| Crystal | Space group | Case | Method | Remark | Result |
|---|---|---|---|---|---|
| MoReS3Te | Pmn21 | sheet, 2 layers | HSE06+D3(BJ) | doubtful: the differences between the cells may be largely numerical noise or rounding | density of states N(E) averaged over approximately EF ± 0.2 eV 0.404 states/eV per atom |
| Ra2ZrO4 | I4/mmm | (001) surface, 13.8 Å film | hybrid DFT (HSE06) | - | calculated smallest valence-to-conduction band gap at the same k-point 3.712 eV |
| Ga5Al3As4Sb4 | Cm | antimony-site tin (site 1 of 4), 1 in every 8 substituted | MS0 | doubtful: the moment doesn't fit the electron count, so bands are partly filled on this k-mesh | calculated HOMO-LUMO energy gap ΔEHL 0.000 eV |
| Hf4TaNb3N4 | I4mm | - | DFT-PBEsol | - | density of states N(E) averaged over approximately EF ± 0.4 eV 0.474 states/eV per atom; shear modulus (VRH average) 109.1 GPa; E_VRH 282.2 GPa; enthalpy of mixing ΔH_mix from the P4/nmm end members HfNbN and HfTaN 0.115 meV per atom; Poisson's ratio (Hill) 0.293; longitudinal wave speed cL in a polycrystal 5.500 km s⁻¹ |
| ErTiGe | - | slab model of the (001) surface, approx. thickness 8 Å, Y instead of the outermost Er | HISS | - | electron work function 2.89 eV |
| Pb3SnTeSSe2 | C2/m | - | SevenNet-0 (machine-learned potential) | doubtful: the cell and its end members may not have kept one structure | enthalpy of mixing ΔH_mix from the R-3m end members Pb3SnS2Se2 and Pb3SnTe2Se2 20.89 meV per atom |
| MgZn5O6 | P2 | neutral O vacancy (next to 4 Zn), 24-atom cell, from the pure elements | SevenNet-l3i5 (machine-learned potential) | - | E_f 4.06 eV |
| HfPtSe3Te | Cm | 2D sheet, 2L | r2SCAN+D3(BJ) | - | energy of cleavage 0.36 J/m^2 |
| pyrite-type PbO2 | - | lead-site indium, 1 in every 8 substituted | r2SCAN+rVV10 | - | substitution energy E_sub -0.30 eV |
| LaPd6Si4 | P-6m2 | Ge substituting for Si (9-fold site), 1 in 12 | rev-vdW-DF2 | doubtful: it includes the strain energy of another functional's geometry | substitution energy E_sub 0.45 eV |
| HfFeGe | I4/mmm | (001)-oriented surface, slab thickness = 6.6 Å | SevenNet-0 (machine-learned potential) | - | surface energy γ 1.26 J/m^2 |
| In3AlSb2As2 | Amm2 | - | PET-OMAD-S (machine-learned potential) | - | longitudinal wave speed cL in a polycrystal 3.911 km s⁻¹; transverse acoustic velocity vT in polycrystalline form 2.095 km s⁻¹; Debye temperature from elastic constants 224.5 K |
| MgRh4Zn3 | R-3m | neutral Zn vacancy (site 2 of 2), 32-atom cell, from the pure elements | DFT-PBEsol | - | E_f 3.36 eV |
| La8Zn | I4/mmm | (110)-oriented surface, slab thickness = 22.6 Å | DFT-PBEsol | - | density of states N(E) averaged over approximately EF ± 0.2 eV 1.451 states/eV per atom |
| CaNi4Ga6 | P-6m2 | - | OFR2 | - | formation energy from the elements -0.41 eV atom⁻¹ |
| Y4ZnSe3 | Pm-3m | neutral native selenium interstitial, supercell size: 32 atoms | DFT (LDA) | - | calculated HOMO-LUMO energy gap ΔEHL 0.000 eV |